{"compound": "CeV₄O₁₂", "space_group": "I4₁/acd", "system": "(001) surface plane", "method": "DFT (r2SCAN)", "surface energy σ [J/m2]": 0.61}
{"compound": "Y₂IrAlH₁₂", "space_group": "R3m", "system": "(11-23) surface plane", "method": "DFT (r2SCAN)", "surface energy σ [J/m2]": 0.70}
{"compound": "PtAu₄", "space_group": "I4/mmm", "system": "(105) surface plane", "method": "DFT (r2SCAN)", "surface energy σ [J/m2]": 1.03}
{"compound": "Y₂InSi₂", "space_group": "P4/mbm", "system": "(310) surface plane", "method": "DFT (r2SCAN)", "surface energy σ [J/m2]": 1.04}
{"compound": "Cs₄TiO₄", "space_group": "P-1", "system": "(011) surface plane", "method": "DFT (r2SCAN)", "remark": "perhaps lowered by a distortion", "surface energy σ [J/m2]": 0.22}
{"compound": "Ti₃SnO₈", "space_group": "Immm", "system": "(011) surface plane", "method": "r2SCAN+rVV10", "surface energy σ [J/m2]": 1.27}
{"compound": "TlNbSe3", "space_group": "Cmc21", "system": "(010) surface", "method": "r2SCAN+rVV10", "surface energy σ [J/m2]": 0.32}
{"compound": "AlN", "space_group": "Fm-3m", "system": "(100) surface", "method": "DFT (r2SCAN)", "surface energy σ [J/m2]": 1.54}
{"compound": "Ti6Sn7O26", "space_group": "P21/c", "system": "(201) surface", "method": "DFT (r2SCAN)", "surface energy σ [J/m2]": 1.45}
{"compound": "Rb2MoO4", "space_group": "C2/m", "system": "(100) surface", "method": "DFT (r2SCAN)", "surface energy σ [J/m2]": 0.22}
{"compound": "Mo₂B", "space_group": "I4/m", "system": "(332) surface plane", "method": "DFT (r2SCAN)", "surface energy σ [J/m2]": 3.30}
{"compound": "CsCdIBr₂", "space_group": "P4/mmm", "system": "(102) surface plane", "method": "DFT (r2SCAN)", "surface energy σ [J/m2]": 0.13}